Calculated properties

| Formula | Symmetry | Method | Plasma energy ħω_p [eV] | Fermi-surface rms average of v$_{F}$ [×10⁵ m/s] | ρ$_{0λ}$ product [×10⁻¹⁶ Ω m²] | ω$_{p}$,min [eV] | Largest intraband plasma frequency [eV] | ρλ product along the best axis [×10⁻¹⁶ Ω m²] |
|---|---|---|---|---|---|---|---|---|
| Sr-Ni-Au compound Sr$_{3}$NiAu | C2/m | r2SCAN meta-GGA | 2.48 | 3.22 | 29.8 | 2.10 | 3.08 | 22.6 |
| KNaAsSe3 | Cmcm | r²SCAN+rVV10 | 2.60 | 10.1 | 73.3 | 0.09 | 4.50 | 24.5 |
| Hf$_{2}$PdSb (hafnium palladium antimonide) | P2$_{1}$/m | r2SCAN meta-GGA | 2.94 | 3.55 | 22.0 | 2.23 | 3.82 | 13.4 |
| Mg-Ir-Sn compound MgIr$_{2}$Sn | P4/mmm | r2SCAN meta-GGA | 4.27 | 4.67 | 17.8 | 3.81 | 4.49 | 14.5 |